DFT results

Calculations on the Ta4WMo5(110) surface in No. 123 (6.8 Å thick) with EAM (force field) yield a specific surface energy of 2.20 J m-2.
With rMS-RPBEl, we obtain for Zr substituting for La in CaLaCo4Ge4 in P4/mmm (1 in 4) (remark: doubtful: it includes the strain energy of another functional's geometry) a substitutional energy of 0.61 eV.
With r²SCAN+SOC, we obtain for a Na-on-Zr substitution (site 3 of 3) in ScZr5Ru4 in No. 123 (substituted fraction x = 1/20) a N(E) within ~0.4 eV of E_F of 0.687 states/eV per atom.
Calculations on M-TbTaO4 with MACE-MPA-0 (machine-learned potential) yield a mean atomic volume of 12.7 Å3/atom.
Calculations on a neutral Ge-on-Sn antisite (next to 3 C and 1 Ge) in Sn2Si6C5Ge3 in No. 6 (vs. pure elements, 32 atoms/cell) with GGA-PBEsol yield an E_form of -0.46 eV.
With r²SCAN, we obtain for Tl2GeF6 in No. 164 a mean atomic volume of 15.7 Å3/atom.
With r²SCAN, we obtain for the (11-20) surface of CoPt2Ni2Si4 in P3m1 (7.8 Å film) a ⟨d_NN⟩ of 2.277 Å, a film thickness t from the outermost nuclear positions of 6.326 Å and a minimum nearest-neighbour distance of 2.202 Å.
Calculations on the Fe6Co(110) surface in No. 139 (7.9 Å thick) with GGA-PBEsol yield a work function φ of 4.96 eV.
With PBEsol+D3(BJ), we obtain for Sn substituting for In (site 1 of 7) in In7P4As3 in R3m (1 in 21) a computed gap between the highest occupied and lowest unoccupied levels of 0.000 eV.
With GGA-PBEsol, we obtain for the La2Ni2Ag(101) surface in No. 127 (8.5 Å thick) a specific surface energy of 1.10 J m-2.
With GGA-PBEsol, we obtain for LaZn2GaAl in No. 44 a lowest ω_opt(Γ) (< 0 if imaginary) of 85.21 cm^-1.
With r²SCAN+D3(BJ)-ATM, we obtain for a neutral Mo-on-Te antisite (site 3 of 3) in W3MoS5Te3 in No. 8 (periodic cell with 24 atoms) a total spin moment per cell of 2 μ_B and a maximum site-projected spin moment of 1.806 μ_B.
Calculations on the (010) surface of SrV2O6 in C2/m (7.3 Å film) with GGA-PBEsol yield a computed lowest direct band-gap energy E_dir of 2.666 eV.
With GGA-PBEsol, we obtain for the Cr4Al(110) surface in No. 87 (9.0 Å thick) a work function φ of 3.93 eV.
Calculations on the Ga6PAs5(100) surface in No. 5 (11.9 Å thick) with HSE12 yield a computed band gap E_g of 1.80 eV.
With r²SCAN, we obtain for a (100) film of Mn2Pt5Zn (about 8 Å thick ({110} on the underlying cubic axes), with V for the outermost Mn) a N(E) within ~0.2 eV of E_F of 0.547 states/eV per atom, a spin polarisation in the vicinity of the Fermi level of 27.04 % and a maximum site-projected spin moment of 4.166 μ_B.
Calculations on the (010) surface of GaAl2As2Sb in Imm2 (12.4 Å film) with r²SCAN yield a computed band gap E_g of 0.95 eV.
Calculations on a neutral Ga-on-Rh antisite (5-fold site) in Y2Rh3GaGe4 in No. 115 (vs. pure elements, 30 atoms/cell) with r²SCAN yield an E_form of 1.03 eV.
With HSE06, we obtain for a Cu-on-Mg substitution in cubic perovskite RbMgCl3 (substituted fraction x = 1/7) a computed largest eigenvalue gap in the neighborhood of the Fermi level of 3.137 eV, a computed gap between the highest occupied and lowest unoccupied levels of 2.237 eV, a total spin moment per cell of 1 μ_B and a maximum site-projected spin moment of 0.732 μ_B.
Calculations on a 2D form of Hf3SnS8 in No. 10 (2-layer) with rev-vdW-DF2 yield a CBM depth below vacuum of 5.86 eV.
Calculations on a 2D form of Sc2CF2 in No. 164 (1L) with HSE12s yield an ionisation energy of 5.30 eV.
Calculations on Sb2STe2 in No. 8 with r²SCAN+D3(BJ) yield a computed gap between the highest occupied and lowest unoccupied levels of 0.110 eV.
Calculations on Y4NiPd15P8 in No. 5 with BLYP yield a N(E) within ~0.4 eV of E_F of 0.411 states/eV per atom.
With r²SCAN+SOC, we obtain for PtPdCu2 in No. 225 a mean atomic volume of 13.3 Å3/atom.
Calculations on ZnIn2S2Se2 in P1 with HSE06 yield a computed largest eigenvalue gap in the neighborhood of the Fermi level of 2.214 eV and a computed gap between the highest occupied and lowest unoccupied levels of 2.214 eV.
Calculations on the (010) surface of PtPd5GeSi2 in Amm2 (22.3 Å film) with vdW-DF-cx (remark: doubtful: it includes the strain energy of another functional's geometry) yield a specific surface energy of 1.84 J m-2.
With r²SCAN+D3(BJ)+SOC, we obtain for the Cd2P3I(010) surface in No. 15 (4.6 Å thick) (remark: doubtful: it includes the strain energy of another functional's geometry) a specific surface energy of 0.85 J m-2.
With r²SCAN, we obtain for an Au-on-Cu substitution (6-fold site) in Ni4Cu3In3 in No. 164 (substituted fraction x = 1/9) a substitutional energy of -0.28 eV.
Calculations on the RbMgIrCl6(11-20) surface in No. 149 (9.4 Å thick) with HSEsol+SOC yield a computed band gap E_g of 2.31 eV.
Calculations on Pd3NiSn6 in P21/c with HSE06 yield a N(E) within ~0.4 eV of E_F of 0.331 states/eV per atom.
Calculations on the (11-20) surface of Mg3Y2Au4 in P-3m1 (9.5 Å film) with MS0 (remark: doubtful) yield a N(E) within ~0.2 eV of E_F of 0.568 states/eV per atom.
Calculations on the AgCu9(100) surface in No. 65 (7.3 Å thick) with HSE06 yield a work function φ of 4.24 eV.